Relaxed structures from a DFT study of these cases:
- an O vacancy with added Cl near the interface of orthorhombic Hf0.5Zr0.5O2(100) on amorphous Al2O3
- an O vacancy near the interface of orthorhombic Hf0.5Zr0.5O2(100) on amorphous Al2O3

They can include metastable forms and reference structures, such as a clean host or a free molecule. Learned potentials proposed many of the starting structures, and made any amorphous part.

A periodic cell (Al54ClHf25O180Zr25, charge +1), relaxed in HSE06:
285
Lattice="11.3069 0 0 0.0483 11.343 0 0 0 24.4208" pbc="T T T"
O 6.212 1.594 0.102
O 7.111 3.968 0.068
O 3.616 8.174 0.113
O 7.516 8.69 0.107
O 4.489 10.768 0.094
O 1.389 3.394 0.184
O 4.7 4.495 0.229
O 8.627 6.111 0.17
O 10.071 10.076 0.385
O 8.964 2.187 0.476
O 11.135 6.464 0.515
O 1.817 10.993 0.507
Zr 6.416 11.108 0.941
Zr 4.148 6.384 1.049
Zr 1.92 1.638 1.138
Zr 8.869 4.258 1.149
Zr 11.103 8.321 1.225
Hf 1.078 5.073 1.415
Hf 9.871 0.624 1.542
Hf 5.545 3.046 1.46
Hf 7.55 7.221 1.497
Hf 3.25 9.734 1.459
O 3.785 1.833 1.808
O 8.161 10.966 1.957
O 10.649 4.061 2.077
O 1.54 8.621 2.068
O 5.925 6.198 2.236
O 9.45 7.933 2.413
O 0.417 1.153 2.485
O 2.799 5.656 2.519
O 5.089 10.228 2.465
O 7.31 3.425 2.562
O 6.061 1.228 2.701
O 3.858 8.016 2.733
O 1.627 3.415 2.79
O 8.366 5.682 2.793
O 10.563 10.3 2.859
O 0.386 6.433 3.088
O 7.105 8.563 3.092
O 2.653 10.97 3.103
O 9.403 1.791 3.197
O 4.887 3.965 3.21
Zr 4.354 0.651 3.713
Zr 8.798 9.67 3.69
Zr 11.15 2.906 3.768
Zr 2.118 7.442 3.776
Zr 6.591 5.144 3.852
Hf 7.565 1.862 4.06
Hf 3.079 4.103 4.103
Hf 9.889 6.387 4.059
Hf 5.335 8.67 4.077
Hf 0.81 10.913 4.085
O 3.202 2.043 4.628
O 0.976 8.882 4.647
O 7.745 11.139 4.617
O 10.03 4.362 4.662
O 5.47 6.639 4.704
O 0.168 1.301 5.116
O 2.43 5.847 5.116
O 9.234 8.12 5.075
O 4.707 10.411 5.111
O 6.954 3.555 5.176
O 5.823 1.32 5.362
O 1.329 3.567 5.407
O 8.112 5.849 5.375
O 3.575 8.144 5.385
O 10.403 10.387 5.424
O 8.869 2.06 5.806
O 4.367 4.33 5.829
O 11.152 6.6 5.795
O 6.646 8.885 5.785
O 2.113 11.114 5.824
Zr 1.972 1.805 6.387
Zr 8.767 4.109 6.39
Zr 4.247 6.389 6.395
Zr 11.033 8.647 6.375
Zr 6.531 10.921 6.368
Hf 9.997 0.638 6.691
Hf 5.51 2.902 6.72
Hf 0.985 5.173 6.704
Hf 7.776 7.445 6.69
Hf 3.275 9.72 6.735
O 3.798 1.761 7.298
O 10.597 4.044 7.302
O 6.092 6.302 7.254
O 1.549 8.617 7.304
O 8.347 10.84 7.273
O 0.471 1.135 7.72
O 7.277 3.447 7.737
O 2.749 5.695 7.694
O 9.542 7.973 7.741
O 5.066 10.24 7.782
O 6.167 1.185 8.01
O 1.634 3.419 8.045
O 8.462 5.7 7.988
O 3.919 7.989 8.018
O 10.675 10.212 8.01
O 9.438 1.831 8.443
O 7.189 8.552 8.434
O 4.932 4.027 8.483
O 0.407 6.327 8.451
O 2.706 10.848 8.501
Zr 4.412 0.616 9.022
Zr 11.131 2.903 9.011
Zr 6.645 5.212 9.006
Zr 2.143 7.404 8.993
Zr 8.892 9.694 9.022
Hf 7.634 1.94 9.339
Hf 3.132 4.041 9.342
Hf 9.903 6.39 9.345
Hf 0.826 10.855 9.27
Hf 5.415 8.627 9.405
O 3.23 2.003 9.942
O 5.433 6.594 9.857
O 7.804 11.232 9.852
O 10.098 4.373 10.015
O 1.016 8.855 9.966
O 2.527 5.774 10.218
O 0.2 1.234 10.284
O 7.095 3.649 10.305
O 9.337 8.126 10.391
O 4.797 10.398 10.491
O 8.104 5.914 10.562
O 10.333 10.446 10.607
O 5.803 1.431 10.663
O 1.33 3.532 10.705
O 3.573 8.092 10.685
O 6.861 8.97 10.993
O 8.852 1.981 11.174
O 4.39 4.245 11.248
O 11.141 6.627 11.175
O 2.083 10.989 11.175
Zr 1.868 1.654 11.49
Zr 6.721 11.02 11.517
Zr 4.114 6.283 11.649
Zr 11.037 8.759 11.628
Zr 8.627 4.163 11.658
Hf 0.765 5.057 11.912
Hf 7.867 7.414 11.971
Hf 3.167 9.565 12.005
Hf 10.042 0.617 12.171
Hf 5.311 2.731 12.256
O 5.945 6.784 12.376
O 10.447 4.094 12.672
O 2.343 5.907 12.714
O 8.476 10.65 12.703
O 3.4 1.929 12.765
O 1.518 8.508 12.777
O 0.401 1.642 12.917
O 7.097 3.391 12.968
O 8.357 5.689 13.108
O 9.659 8.077 13.11
O 11.167 10.336 13.09
O 6.15 0.934 13.179
Cl 5.401 9.766 13.219
O 3.868 7.566 13.483
O 9.436 1.925 13.899
O 1.359 3.856 13.904
O 7.399 8.119 13.935
O 2.912 10.309 13.943
Al 10.967 2.954 13.965
Al 5.649 7.513 14.038
Al 2.154 7.091 14.078
Al 8.639 9.46 14.098
Al 2.845 2.839 14.196
O 4.393 3.699 14.171
Al 1.194 9.864 14.23
Al 7.911 2.662 14.344
O 0.317 6.351 14.472
Al 10.16 7.314 14.72
Al 6.33 0.302 14.839
Al 7.741 5.653 14.761
O 5.957 5.902 14.846
Al 4.084 9.819 15.242
Al 4.452 5.052 15.253
O 1.657 8.378 15.306
O 7.713 10.502 15.252
O 8.142 4.056 15.418
Al 0.96 4.931 15.42
O 2.753 5.736 15.363
O 10.04 9.018 15.37
O 6.966 1.771 15.487
O 2.246 2.05 15.539
O 10.821 3.819 15.611
O 5.188 8.383 15.571
O 0.77 10.919 15.656
O 8.943 6.544 15.751
O 5.001 11.248 15.836
Al 1.59 0.881 16.554
Al 10.966 9.939 16.594
Al 9.388 3.908 16.697
O 3.16 9.914 16.714
O 4.415 4.831 17.002
Al 2.147 8.573 17.022
Al 8.146 10.266 16.958
Al 6.091 8.1 17.084
Al 7.318 1.96 17.181
O 1.153 5.218 17.241
O 9.063 2.262 17.328
O 7.831 8.582 17.325
O 9.75 10.851 17.416
Al 2.906 5.62 17.529
O 6.634 6.412 17.458
Al 4.305 11.032 17.568
O 7.24 0.266 17.738
Al 8.551 6.834 17.68
O 0.395 1.3 17.799
O 3.092 7.341 17.793
O 0.651 9.13 17.817
O 2.772 0.703 17.873
O 6.437 3.192 17.886
Al 5.925 4.818 17.94
O 9 5.037 17.998
O 5.349 9.43 17.959
Al 10.031 1.101 18.324
O 10.302 7.126 18.291
Al 0.199 5.842 18.61
O 5.038 0.315 19.047
Al 1.603 1.087 19.199
O 3.092 5.333 19.339
Al 11.313 8.316 19.328
Al 6.866 0.119 19.459
O 1.206 7.001 19.482
Al 5.001 9.212 19.647
O 5.835 4.91 19.699
O 7.973 6.783 19.73
O 10.201 2.145 19.812
O 1.666 2.843 19.759
O 10.85 4.747 19.811
Al 3.049 7.231 19.786
O 8.836 0.208 19.899
O 4.998 7.469 19.865
O 3.219 9.19 19.861
Al 9.039 5.135 19.974
O 0.511 11.166 19.998
O 9.802 8.898 20.153
O 8.101 3.712 20.332
Al 3.046 3.868 20.274
O 6.832 1.618 20.383
O 4.44 2.82 20.373
Al 0.086 3.218 20.442
Al 6.3 6.434 20.352
O 6.423 10.034 20.369
O 2.725 0.534 20.526
Al 4.395 1.073 20.483
Al 6.267 3.361 20.514
Al 8.606 2.004 20.642
Al 10.242 10.577 20.67
Al 2.038 10.224 20.76
O 0.801 8.928 20.98
Al 8.889 7.688 21.16
O 9.309 5.991 21.584
O 3.029 7.167 21.807
O 4.973 0.29 21.982
O 2.504 4.292 21.956
O 7.73 8.705 22.045
O 0.218 2.766 22.145
O 6.405 6.25 22.089
Al 6.3 10.306 22.122
O 6.239 3.51 22.314
O 8.743 2.059 22.407
Al 0.257 8.107 22.423
O 2.767 10.086 22.427
O 10.261 10.57 22.416
O 0.46 6.353 22.451
O 5.283 8.888 22.544
Al 2.119 5.901 22.653
Al 3.583 8.547 22.806
Al 1.788 2.982 22.938
O 9.855 7.986 22.91
Al 3.614 0.128 23.128
Al 6.58 7.781 23.113
Al 10.054 6.002 23.303
O 2.728 1.603 23.404
Al 7.315 2.493 23.422
Al 10.185 2.473 23.425
Al 6.056 4.979 23.417
Al 8.832 9.579 23.413
O 7.415 10.871 23.393
O 10.034 4.227 23.788
O 0.8 8.944 23.836
Al 0.228 10.679 23.821
O 11.131 1.093 24.237
O 5.925 6.687 24.342
O 2.422 5.832 24.377

A periodic cell (Al54ClHf25O180Zr25, charge +1), relaxed in HSE06:
285
Lattice="11.3069 0 0 0.0483 11.343 0 0 0 24.4208" pbc="T T T"
O 7.118 3.968 0.04
O 6.213 1.597 0.092
O 3.619 8.175 0.111
O 7.51 8.695 0.106
O 4.495 10.77 0.089
O 1.399 3.394 0.185
O 4.704 4.496 0.223
O 8.633 6.112 0.176
O 10.075 10.077 0.391
O 8.986 2.189 0.491
O 11.141 6.468 0.517
O 1.826 10.994 0.504
Zr 6.423 11.109 0.932
Zr 4.151 6.383 1.039
Zr 1.926 1.636 1.135
Zr 8.871 4.253 1.146
Zr 11.109 8.322 1.228
Hf 1.083 5.074 1.41
Hf 9.88 0.626 1.546
Hf 5.549 3.048 1.451
Hf 7.555 7.224 1.492
Hf 3.257 9.737 1.456
O 3.791 1.839 1.805
O 8.165 10.972 1.958
O 10.653 4.076 2.082
O 1.543 8.633 2.074
O 5.928 6.206 2.229
O 9.453 7.937 2.411
O 0.426 1.157 2.488
O 7.314 3.43 2.549
O 2.804 5.663 2.511
O 5.096 10.233 2.459
O 6.068 1.234 2.7
O 3.861 8.024 2.74
O 1.632 3.423 2.793
O 8.37 5.686 2.797
O 10.567 10.305 2.875
O 0.393 6.45 3.089
O 7.11 8.569 3.089
O 2.66 10.981 3.1
O 9.413 1.801 3.2
O 4.894 3.973 3.2
Zr 4.361 0.656 3.709
Zr 8.797 9.673 3.69
Zr 11.157 2.915 3.768
Zr 6.595 5.151 3.846
Zr 2.125 7.451 3.777
Hf 7.575 1.864 4.055
Hf 3.089 4.112 4.097
Hf 9.895 6.398 4.057
Hf 5.342 8.679 4.076
Hf 0.82 10.923 4.09
O 3.216 2.055 4.628
O 7.764 11.15 4.622
O 10.048 4.376 4.668
O 5.483 6.649 4.7
O 1.005 8.896 4.667
O 0.182 1.312 5.12
O 2.442 5.855 5.108
O 9.249 8.131 5.076
O 4.718 10.419 5.102
O 6.971 3.56 5.165
O 5.837 1.324 5.365
O 1.342 3.58 5.412
O 8.12 5.859 5.375
O 3.592 8.149 5.407
O 10.428 10.397 5.446
O 8.889 2.072 5.804
O 4.391 4.345 5.817
O 11.169 6.617 5.8
O 6.667 8.898 5.778
O 2.133 11.131 5.823
Zr 1.99 1.818 6.386
Zr 8.776 4.12 6.385
Zr 4.268 6.393 6.394
Zr 11.057 8.659 6.391
Zr 6.535 10.927 6.373
Hf 10.006 0.651 6.695
Hf 5.529 2.911 6.714
Hf 1.001 5.191 6.7
Hf 7.792 7.461 6.686
Hf 3.28 9.733 6.747
O 3.809 1.8 7.302
O 10.602 4.085 7.317
O 6.106 6.329 7.258
O 8.36 10.859 7.287
O 1.558 8.638 7.353
O 0.48 1.155 7.728
O 7.295 3.449 7.727
O 2.761 5.71 7.679
O 9.557 7.983 7.742
O 5.065 10.258 7.76
O 6.174 1.194 8.021
O 1.64 3.44 8.046
O 8.478 5.709 7.984
O 10.699 10.216 8.038
O 3.928 8.001 8.063
O 9.449 1.852 8.446
O 7.205 8.569 8.428
O 4.958 4.053 8.461
O 0.439 6.363 8.475
O 2.713 10.895 8.485
Zr 4.415 0.631 9.027
Zr 11.138 2.934 9.009
Zr 6.669 5.217 9.001
Zr 2.185 7.4 9.029
Zr 8.901 9.707 9.026
Hf 7.644 1.931 9.348
Hf 3.165 4.054 9.315
Hf 9.915 6.395 9.338
Hf 0.841 10.932 9.281
Hf 5.441 8.596 9.434
O 3.248 2.043 9.95
O 5.485 6.577 9.881
O 7.822 11.236 9.887
O 10.131 4.395 10.055
O 1.248 8.952 10.129
O 2.662 5.795 10.194
O 0.195 1.3 10.296
O 7.116 3.648 10.292
O 9.379 8.136 10.384
O 4.799 10.395 10.444
O 8.131 5.919 10.558
O 10.386 10.443 10.6
O 5.814 1.424 10.691
O 1.342 3.605 10.708
O 3.689 8.054 10.81
O 6.901 8.962 10.979
O 2.105 11.157 11.108
O 8.873 1.991 11.177
O 4.442 4.21 11.234
O 11.171 6.647 11.159
Zr 1.877 1.768 11.522
Zr 6.695 10.98 11.531
Zr 11.062 8.745 11.638
Zr 8.614 4.155 11.656
Zr 4.158 6.189 11.725
Hf 3.007 9.611 11.863
Hf 0.681 5.043 11.961
Hf 7.9 7.415 11.976
Hf 10.053 0.614 12.147
Hf 5.305 2.707 12.298
O 5.991 6.79 12.393
O 10.395 4.04 12.715
O 2.28 5.928 12.667
O 8.499 10.649 12.687
O 3.402 1.964 12.825
O 1.572 8.443 12.812
O 0.399 1.605 12.922
O 7.118 3.33 12.982
O 8.388 5.685 13.107
O 9.702 8.072 13.111
Cl 5.248 9.565 13.097
O 11.223 10.303 13.067
O 6.09 0.827 13.189
O 9.452 1.844 13.92
O 1.32 3.839 13.868
O 4.022 6.915 13.89
O 7.449 8.176 13.906
O 2.909 10.268 13.886
Al 10.966 2.892 13.983
O 4.372 3.861 14.097
Al 2.11 6.971 14.141
Al 5.78 7.456 14.098
Al 8.676 9.488 14.091
Al 2.867 2.941 14.234
Al 1.215 9.824 14.244
Al 7.959 2.634 14.36
O 0.272 6.294 14.464
Al 10.175 7.331 14.734
Al 7.844 5.597 14.783
Al 6.347 0.291 14.856
O 6.133 5.891 14.915
Al 4.411 5.331 15.085
Al 4.115 9.817 15.195
O 7.737 10.513 15.25
O 1.647 8.329 15.309
O 8.229 4.01 15.427
O 2.578 5.621 15.44
O 10.069 9.041 15.361
O 6.963 1.773 15.479
Al 0.893 4.873 15.47
O 2.254 2.125 15.567
O 10.829 3.719 15.64
O 5.271 8.421 15.562
O 0.8 10.92 15.649
O 8.983 6.549 15.77
O 5.001 11.244 15.814
Al 1.586 0.918 16.537
Al 10.982 9.962 16.6
Al 9.418 3.865 16.75
O 3.179 9.883 16.663
O 4.429 4.984 16.877
Al 2.144 8.572 17.017
Al 8.158 10.277 16.958
Al 6.123 8.113 17.093
Al 7.291 1.97 17.183
O 1.068 5.174 17.294
O 7.857 8.599 17.334
O 9.036 2.242 17.373
O 9.757 10.858 17.419
Al 2.857 5.593 17.46
O 6.665 6.442 17.502
Al 4.296 11.006 17.551
O 7.224 0.265 17.725
Al 8.56 6.834 17.702
O 0.384 1.308 17.789
O 6.396 3.218 17.842
O 3.046 7.318 17.778
O 0.655 9.137 17.819
O 2.755 0.668 17.853
Al 5.882 4.852 17.875
O 9.038 5.032 18.014
O 5.343 9.425 17.961
O 10.296 7.139 18.318
Al 10.028 1.087 18.35
Al 0.17 5.838 18.652
O 5.024 0.315 19.028
Al 1.594 1.077 19.186
O 3.079 5.308 19.289
Al 11.312 8.322 19.336
Al 6.849 0.115 19.445
O 1.193 6.997 19.509
Al 4.987 9.202 19.646
O 5.815 4.91 19.656
O 7.978 6.778 19.744
Al 3.039 7.207 19.748
O 10.194 2.146 19.826
O 1.653 2.829 19.755
O 3.205 9.185 19.84
O 8.829 0.208 19.894
O 10.838 4.749 19.869
O 4.981 7.46 19.854
Al 9.031 5.134 20.002
O 0.495 11.167 19.983
O 9.797 8.901 20.164
O 8.081 3.713 20.328
Al 3.032 3.863 20.251
Al 6.29 6.423 20.325
O 6.821 1.622 20.359
O 4.426 2.815 20.352
O 6.411 10.032 20.362
O 2.717 0.526 20.512
Al 4.386 1.069 20.469
Al 0.083 3.211 20.457
Al 6.245 3.368 20.478
Al 8.592 2.008 20.639
Al 10.235 10.577 20.675
Al 2.037 10.22 20.752
O 0.793 8.941 20.987
Al 8.884 7.688 21.167
O 9.29 5.992 21.611
O 3.026 7.163 21.801
O 2.493 4.29 21.939
O 4.971 0.292 21.971
O 7.726 8.711 22.045
O 6.389 6.252 22.069
Al 6.297 10.304 22.115
O 0.216 2.752 22.156
O 6.211 3.514 22.288
O 8.729 2.065 22.408
Al 0.256 8.109 22.425
O 2.77 10.084 22.419
O 10.255 10.579 22.422
O 0.455 6.356 22.454
O 5.278 8.888 22.536
Al 2.114 5.899 22.642
Al 3.579 8.541 22.8
Al 1.79 2.981 22.936
O 9.854 7.995 22.915
Al 3.617 0.126 23.122
Al 6.573 7.78 23.1
Al 10.055 6.002 23.31
O 2.733 1.602 23.4
Al 7.282 2.502 23.387
Al 10.179 2.469 23.431
Al 6.051 4.982 23.399
Al 8.831 9.581 23.414
O 7.412 10.873 23.388
O 10.042 4.226 23.792
O 0.803 8.946 23.837
Al 0.229 10.68 23.822
O 11.137 1.091 24.241
O 5.929 6.684 24.331
O 2.425 5.829 24.367

A periodic cell (Al54ClHf25O180Zr25, net moment 1 μB), relaxed in HSE06:
285
Lattice="11.3069 0 0 0.0483 11.343 0 0 0 24.4208" pbc="T T T"
O 6.211 1.603 0.098
O 7.115 3.977 0.066
O 3.619 8.178 0.112
O 7.525 8.686 0.1
O 4.493 10.771 0.092
O 1.393 3.4 0.181
O 4.701 4.501 0.225
O 8.632 6.114 0.172
O 10.075 10.075 0.383
O 8.959 2.191 0.467
O 11.139 6.468 0.508
O 1.824 11 0.498
Zr 6.416 11.123 0.95
Zr 1.926 1.645 1.139
Zr 4.152 6.391 1.052
Zr 8.872 4.263 1.154
Zr 11.108 8.321 1.231
Hf 1.082 5.079 1.418
Hf 9.874 0.628 1.543
Hf 5.548 3.056 1.46
Hf 7.555 7.226 1.501
Hf 3.257 9.741 1.462
O 3.789 1.844 1.799
O 8.164 10.971 1.948
O 10.656 4.063 2.068
O 1.547 8.629 2.064
O 5.931 6.198 2.23
O 9.454 7.939 2.411
O 0.424 1.158 2.479
O 2.804 5.662 2.515
O 5.095 10.236 2.464
O 7.316 3.431 2.557
O 6.065 1.236 2.694
O 3.866 8.023 2.73
O 1.632 3.423 2.789
O 8.371 5.688 2.794
O 10.565 10.31 2.855
O 0.389 6.446 3.076
O 7.109 8.57 3.088
O 2.66 10.98 3.096
O 9.408 1.801 3.185
O 4.892 3.971 3.206
Zr 4.364 0.655 3.722
Zr 8.804 9.676 3.698
Zr 11.158 2.911 3.774
Zr 2.127 7.45 3.78
Zr 6.596 5.152 3.861
Hf 7.572 1.87 4.062
Hf 3.087 4.106 4.11
Hf 9.895 6.394 4.065
Hf 5.342 8.676 4.087
Hf 0.818 10.92 4.085
O 3.212 2.048 4.623
O 0.981 8.888 4.637
O 7.749 11.147 4.607
O 10.04 4.37 4.653
O 5.473 6.646 4.697
O 0.174 1.306 5.106
O 2.435 5.852 5.107
O 9.239 8.128 5.073
O 4.713 10.418 5.113
O 6.961 3.561 5.167
O 5.83 1.326 5.351
O 1.344 3.568 5.41
O 8.121 5.856 5.376
O 3.581 8.15 5.381
O 10.413 10.392 5.414
O 8.88 2.069 5.789
O 4.376 4.335 5.825
O 11.161 6.607 5.785
O 6.656 8.891 5.778
O 2.121 11.118 5.815
Zr 1.994 1.806 6.405
Zr 8.773 4.114 6.397
Zr 4.248 6.396 6.403
Zr 11.037 8.654 6.38
Zr 6.541 10.933 6.38
Hf 10.01 0.647 6.685
Hf 5.512 2.899 6.731
Hf 0.99 5.177 6.708
Hf 7.781 7.457 6.702
Hf 3.274 9.726 6.748
O 6.096 6.315 7.247
O 8.366 10.839 7.248
O 3.816 1.762 7.304
O 10.604 4.051 7.289
O 1.551 8.614 7.294
O 0.481 1.144 7.701
O 7.279 3.463 7.723
O 2.749 5.707 7.682
O 9.554 7.977 7.739
O 5.074 10.229 7.785
O 6.214 1.18 7.982
O 1.641 3.425 8.049
O 8.466 5.711 7.989
O 3.915 7.99 8.013
O 10.683 10.226 8
O 9.447 1.86 8.412
O 0.405 6.326 8.442
O 7.192 8.571 8.428
O 4.934 4.035 8.48
O 2.705 10.834 8.494
Zr 11.14 2.909 9.016
Zr 6.647 5.219 9.005
Zr 2.145 7.391 8.997
Zr 8.901 9.724 9.03
Zr 4.469 0.575 9.062
Hf 7.658 1.94 9.336
Hf 9.906 6.414 9.349
Hf 0.841 10.844 9.27
Hf 3.147 3.998 9.369
Hf 5.409 8.639 9.409
O 5.427 6.597 9.85
O 0.995 8.832 9.945
O 7.919 11.275 9.858
O 3.226 1.982 9.962
O 10.119 4.401 10.007
O 0.213 1.236 10.247
O 2.506 5.744 10.216
O 7.121 3.664 10.281
O 9.322 8.147 10.4
O 5.783 1.484 10.646
O 8.105 5.93 10.558
O 4.633 10.358 10.573
O 10.367 10.449 10.61
O 1.323 3.515 10.71
O 3.535 8.058 10.684
O 6.817 8.96 10.976
O 8.905 2.045 11.157
O 4.385 4.247 11.245
O 11.138 6.638 11.17
O 2.02 10.952 11.207
Zr 6.623 11.002 11.449
Zr 1.855 1.625 11.49
Zr 8.633 4.171 11.647
Zr 4.107 6.276 11.645
Zr 11.043 8.771 11.633
Hf 0.768 5.061 11.887
Hf 7.861 7.426 11.968
Hf 3.186 9.56 12.007
Hf 10.002 0.604 12.164
Hf 5.299 2.711 12.267
O 5.934 6.795 12.375
O 10.449 4.122 12.67
O 2.335 5.908 12.719
O 8.484 10.655 12.691
O 3.377 1.933 12.774
O 1.498 8.501 12.797
O 0.373 1.645 12.908
O 7.088 3.408 12.953
O 8.352 5.703 13.105
O 9.654 8.083 13.109
O 11.152 10.341 13.108
O 6.104 0.964 13.179
Cl 5.42 9.781 13.259
O 3.857 7.581 13.478
O 9.415 1.947 13.898
Al 10.95 2.962 13.948
O 1.346 3.861 13.913
O 7.4 8.117 13.942
O 2.907 10.319 13.946
Al 5.639 7.527 14.033
Al 2.135 7.107 14.069
Al 8.634 9.479 14.078
Al 2.83 2.847 14.197
O 4.372 3.714 14.175
Al 1.19 9.87 14.223
Al 7.888 2.676 14.333
O 0.307 6.366 14.488
Al 10.145 7.324 14.716
Al 6.318 0.305 14.816
Al 7.728 5.668 14.751
O 5.945 5.915 14.845
Al 4.441 5.065 15.25
Al 4.079 9.826 15.239
O 7.707 10.512 15.246
O 1.652 8.388 15.313
O 8.116 4.068 15.418
Al 0.944 4.937 15.415
O 2.744 5.751 15.376
O 10.024 9.022 15.378
O 6.957 1.772 15.481
O 2.249 2.06 15.552
O 10.803 3.828 15.605
O 5.174 8.381 15.579
O 0.77 10.923 15.66
O 8.934 6.546 15.754
O 5.001 11.254 15.843
Al 1.589 0.885 16.552
Al 10.963 9.941 16.589
Al 9.371 3.918 16.685
O 3.16 9.919 16.718
Al 8.146 10.271 16.945
O 4.413 4.84 17.001
Al 2.143 8.582 17.02
Al 6.088 8.105 17.082
Al 7.31 1.961 17.171
O 1.143 5.217 17.241
O 9.054 2.271 17.324
O 7.827 8.588 17.325
O 9.749 10.858 17.415
Al 2.897 5.628 17.511
O 6.63 6.418 17.462
Al 4.306 11.037 17.565
O 7.242 0.269 17.738
Al 8.547 6.838 17.669
O 0.394 1.306 17.8
O 3.081 7.347 17.798
O 0.646 9.135 17.82
O 2.769 0.705 17.876
O 6.431 3.193 17.887
Al 5.922 4.821 17.936
O 8.991 5.041 17.997
O 5.348 9.433 17.963
Al 10.027 1.111 18.31
O 10.296 7.128 18.292
Al 0.194 5.843 18.608
O 5.037 0.323 19.045
Al 1.601 1.089 19.198
O 3.086 5.336 19.331
Al 11.309 8.318 19.327
Al 6.864 0.122 19.457
O 1.198 7.001 19.486
Al 4.998 9.213 19.648
O 5.833 4.913 19.698
O 7.97 6.787 19.733
O 10.196 2.145 19.807
O 1.663 2.845 19.759
O 10.845 4.747 19.808
Al 3.044 7.231 19.78
O 8.829 0.209 19.906
O 4.994 7.47 19.866
O 3.217 9.192 19.862
Al 9.034 5.139 19.97
O 0.511 11.17 20.001
O 9.801 8.902 20.151
O 8.099 3.713 20.329
Al 3.042 3.873 20.269
O 6.828 1.621 20.383
O 4.437 2.825 20.374
Al 0.081 3.219 20.438
Al 6.298 6.436 20.35
O 6.417 10.039 20.371
O 2.724 0.537 20.525
Al 4.394 1.077 20.483
Al 6.265 3.365 20.514
Al 8.602 2.005 20.639
Al 10.239 10.581 20.668
Al 2.036 10.227 20.759
O 0.8 8.93 20.979
Al 8.889 7.69 21.16
O 9.309 5.992 21.583
O 3.028 7.17 21.806
O 4.97 0.294 21.983
O 2.503 4.297 21.952
O 7.73 8.709 22.041
O 0.216 2.768 22.141
O 6.405 6.254 22.087
Al 6.298 10.312 22.124
O 6.242 3.514 22.313
O 8.745 2.063 22.402
O 0.461 6.355 22.447
Al 0.258 8.109 22.422
O 2.768 10.088 22.425
O 10.262 10.572 22.415
O 5.284 8.891 22.542
Al 2.119 5.905 22.653
Al 3.584 8.55 22.807
Al 1.787 2.986 22.936
O 9.855 7.989 22.902
Al 3.612 0.13 23.131
Al 6.582 7.785 23.112
Al 10.054 6.003 23.303
O 2.729 1.608 23.397
Al 7.323 2.5 23.427
Al 10.184 2.476 23.424
Al 6.057 4.984 23.417
Al 8.832 9.582 23.413
O 7.416 10.873 23.393
O 10.034 4.229 23.784
O 0.802 8.945 23.834
Al 0.231 10.68 23.822
O 11.13 1.096 24.233
O 5.926 6.693 24.339
O 2.425 5.837 24.376
